Calculated properties

Within DFT (PBEsol), Mn3CuAs2 [P4mm] (+3.6% uniaxial strain along [110], other dimensions held) is found to have a calculated band gap of 0.00 eV.
Within SCAN, Sr2ZrRuO6 [I4/m] (+3.6% uniaxial strain along [100]) is found to have a calculated band gap of 0.00 eV.